First-principles data

- V_O defect in amorphous InGaZnO4 with a low density of 5.24 g/cm³, number of atoms: 168, sample index: 2: HSE06 (relaxed in HSE06) (remark: a learned potential made the glass; not checked against measurements) long-range migration barrier from the lowest-energy site, charge state +2 1.56 eV